LDA gives fcc elemental iron a net magnetization of 0.00 μ_B/atom. Experiment gives Fe (fcc, Fm-3m) a saturation moment per atom of 2.5 μB (film, metastable fcc, epitaxial, high-spin, lattice constant 3.65 A). r2SCAN-L gives MnPt6In (space group P4/mmm) a net magnetization of 0.55 μ_B/atom. OFR2 predicts that CoPd5 (space group C2/m) has a net magnetization of 0.62 μ_B/atom. optB86b-vdW+U+SOC predicts that Gd2CN2O2 (space group P-3m1) (+1.6% biaxial strain in the (0001) plane) has a net magnetization of 1.99 μ_B/atom. v2-sregTM gives iron monoaluminide (FeAl) (space group Pnma) a net magnetization of 1.00 μ_B/atom. revTPSS predicts that MgTaCo4Ga2 (space group P4/mmm) has a net magnetization of 0.16 μ_B/atom. HSE06 predicts that Hf2FeIr2CoGa2 (space group P-4m2) has a net magnetization of 0.13 μ_B/atom. GGA-PBEsol gives manganese aluminium boride MAB phase a net magnetization of 0.13 μ_B/atom. r²SCAN predicts that melilite-type Sr2MnGe2OS6 (alternating spin-up and spin-down (100) planes) has a net magnetization of 0.00 μ_B/atom. LDA predicts that UGa (space group P-6m2) (remark: doubtful) has a net magnetization of 0.00 μ_B/atom. HSE12s gives Sc6IrCo5 (space group Cmmm) a net magnetization of 0.14 μ_B/atom. HSE06 gives AgCo3CuAl3 (space group P4mm) a net magnetization of 0.65 μ_B/atom. r²SCAN predicts that Mg4Rh2CoAu (space group R-3m) has a net magnetization of 0.13 μ_B/atom. LDA gives HfMnPtRh (space group F-43m) a net magnetization of 1.09 μ_B/atom. vdW-DF2 gives Ba2RuHgO6 (space group Fm-3m) a net magnetization of 0.20 μ_B/atom. TM gives ScPtCo2 (space group P4/mmm) (AFM ↑↑↓↓) a net magnetization of 0.00 μ_B/atom. GGA-PBEsol predicts that Rh2Co8Ni (space group C2/m) has a net magnetization of 1.38 μ_B/atom. HSE06 predicts that YLuTi2O6 (space group P-3m1) (constrained to the YLuAl2O6 lattice) (remark: doubtful: a missing or small moment may come from starting with too little spin, or none) has a net magnetization of 0.00 μ_B/atom. GGA-PBEsol predicts that LiNi3C (space group Pm-3m) has a net magnetization of 0.10 μ_B/atom. LDA gives Mn3PtPdNi7 (space group Pmmm) (at 1.5 GPa) a net magnetization of 1.06 μ_B/atom. WC predicts that K3MoS4 (space group I-43m) has a net magnetization of 0.11 μ_B/atom. HSE06 gives ScFe6Ge4 (space group R-3m) (parallel spins) a net magnetization of 1.49 μ_B/atom. LDA+U predicts that NaPuCO5 (space group P6_3/mmc) (under biaxial strain of +3.6% in the (11-20) plane) has a net magnetization of 0.38 μ_B/atom. r2SCAN0 predicts that Cs3MnO4 (space group I-42m) (constrained to the Cs3ReO4 lattice) has a net magnetization of 0.25 μ_B/atom.